Simulation summary

## crystalline Mo3Ta on amorphous Al2O3
r2SCAN results
remark: a learned potential made the glass; this method failed its lab check
effective work function: 4.141 eV

## Zn<sub>3</sub>Ta electrode on a-SiO<sub>2</sub>
r2SCAN results
remark: a learned potential made the glass
effective work function: 4.157 eV
work function of the parted electrode: 4.284 eV
unrelaxed work of separation: 0.295 J/m²

## crystalline MoRu electrode on a-HfO<sub>2</sub>, interfacial oxygen 4.5 nm⁻²
r2SCAN results
remark: a learned potential made the glass; this method failed its lab check
effective work function: 4.535 eV

## Co3Ba on amorphous ZrO2
r2SCAN results
remark: a learned potential made the glass; this method failed a lab check: effective work function on HfO₂
effective work function: 3.580 eV